Calculated properties

Formula; Symmetry; System; Method; Result
Sn₅TeSe₅; P-1; arsenic dopant on a selenium site (site 1 of 3), 1 in 15; r2SCAN; average distance from the dopant site to its 4 nearest neighbors 2.856 Å
Mn₃Co; Fm-3m; -; HSE06; magnetization M 3.3 μ_B/atom